First-principles data

Task: estimate the MACE-MPA-0 (machine-learned potential) result for the (010) face of scandium indium aluminum nitride Sc2InAl2N5 (Imm2) (t_film = 8.8 Å).
Answer: surface energy γ 0.9 J m⁻²

Q: What does HISS give for the (100) surface of Cs2ReFBr5 (I4mm) (14.9 Å film) (remark: not the ground state)?
A: The electron affinity is 3.8 eV.

Q: What does BEEF-vdW give for a substitutional Ta impurity at the Ti site (site 1 of 2) in intermetallic Ti3Rh (Cmcm) (substitution level 1/24)?
A: The density of states N(E) averaged over approximately EF ± 0.4 eV is 1.062 states/eV per atom.

Q: What does hybrid DFT (HSE06) give for a (11-20)-oriented intermetallic Co2NiAl4 surface (R3m) (t_film = 6.8 Å)?
A: The density of states N(E) averaged over approximately EF ± 0.2 eV is 0.295 states/eV per atom, the spin polarisation in the vicinity of the Fermi level is 13.90 % and the largest atomic spin magnetic moment is 1.815 Bohr magnetons.

Task: estimate the PET-OMat-S (machine-learned potential) result for intermetallic NiGa2Al (Cmcm).
Answer: bulk modulus B 96 GPa

Task: estimate the DFT (r2SCAN) result for Sr4Al2InPbBi8 (Pmm2).
Answer: density ρ 8.122 g cm⁻³, average nearest-neighbor distance 3.435 Å, a 4.784 Å, length of lattice vector b 7.122 Å, lattice parameter c 14.39 Å and mean In–neighbor distance (12 nearest neighbors) 3.560 Å

Q: What does DFT (PBEsol) give for a substitutional Sn impurity at the Ni site in wolframite-type NiMoO4 (substitution level 1/4) (remark: not the ground state)?
A: The net magnetic moment of the simulation cell (spin only) is 4 Bohr magnetons and the largest atomic spin magnetic moment is 1.278 Bohr magnetons.

Q: What does DFT (PBEsol) give for the scandium germanide ScGe2 (P21/m)?
A: The density of states N(E) averaged over approximately EF ± 0.4 eV is 0.413 states/eV per atom, the Voigt–Reuss–Hill shear modulus is 65.97 GPa, the VRH Young's modulus is 158.9 GPa, the νH is 0.204, the longitudinal wave velocity of the polycrystalline aggregate is 5.477 km/s and the polycrystalline transverse sound velocity is 3.338 km/s.

Task: estimate the vdW-DF-cx result for a (110)-oriented intermetallic Ti4TaRu5 surface (P4/mmm) (t_film = 8.7 Å).
Answer: density of states N(E) averaged over approximately EF ± 0.2 eV 0.719 states/eV per atom

Task: estimate the PET-OMat-S (machine-learned potential) result for a (11-20)-oriented intermetallic HfPdNiAl surface (P-6m2) (t_film = 8.3 Å).
Answer: surface energy γ 1.8 J m⁻²

Q: What does hybrid DFT (HSE06) give for the hafnium platinum aluminum antimonide Hf2Pt2AlSb (I-42d)?
A: The electron effective mass m* is 0.65 mₑ.

Task: estimate the DFT (PBEsol) result for Cs2KHSe2O8 (C2/m).
Answer: volume 18 Å³ per atom

Task: estimate the DFT (r2SCAN) result for neutral Cu on the Al site in intermetallic TiCuAl (P-6m2) (simulation box of 36 atoms).
Answer: mean outward NN displacement Δr around the defect 0.001 Å and maximum host-atom displacement Δr_max 0.069 Å

Task: estimate the DFT (r2SCAN) result for the (11-20) surface of Ni2CuIn2 (P3m1) (6.3 Å film).
Answer: density of states N(E) averaged over approximately EF ± 0.2 eV 0.609 states/eV per atom

Task: estimate the PET-OMat-S (machine-learned potential) result for the (100) face of scandium iron aluminum germanide Sc2FeAl4Ge2 (I4/mmm) (t_film = 8.0 Å).
Answer: surface energy γ 1.4 J m⁻²

Task: estimate the PET-MAD-S 1.6 (machine-learned potential) result for a neutral vacancy on the Pt sublattice in intermetallic Y5Rh2Pt (Fmmm) (32 atoms per supercell, pure elements as reference) (remark: doubtful: it relaxed to a cell whose proportions differ from the given one's by over 8%).
Answer: defect formation energy 3.0 eV

Task: estimate the DFT (r2SCAN) result for the (10-10) face of tantalum carbide Ta2C (P-31m) (t_film = 7.8 Å).
Answer: vacuum work function 3.5 eV

Task: estimate the DFT (PBEsol) result for the (100) face of ytterbium silver silicide YbAg2Si2 (I4/mmm) (t_film = 8.3 Å) (remark: doubtful).
Answer: density of states N(E) averaged over approximately EF ± 0.2 eV 1.317 states/eV per atom

Q: What does SevenNet-0 (machine-learned potential) give for intermetallic Ti2Ag3 (P4/nmm)?
A: The lowest zone-center optical phonon frequency (negative if imaginary) is 48.56 cm-1.

Task: estimate the MACE-MPA-0 (machine-learned potential) result for intermetallic FeCo3Ni3 (P63/m).
Answer: E_form 0.0 eV atom⁻¹

Task: estimate the PET-MAD-S 1.6 (machine-learned potential) result for the barium calcium germanide BaCaGe (Pnma).
Answer: volume 33 Å³ per atom

Task: estimate the DFT (r2SCAN) result for a substitutional Sb impurity at the Ge site in lanthanum indium germanide La3In4Ge (I4/mcm) (substitution level 1/4).
Answer: energy of substitution -1.1 eV

Task: estimate the DFT (r2SCAN) result for a neutral vacancy on the Bi sublattice in Sr2ZnAsBi (Cmc21) (30 atoms per supercell, pure elements as reference) (remark: doubtful).
Answer: defect formation energy 2.9 eV

Task: estimate the DFT (PBEsol) result for a (010)-oriented intermetallic Ag3Zn3Ga2 surface (C2/m) (t_film = 5.1 Å).
Answer: vacuum work function 4.2 eV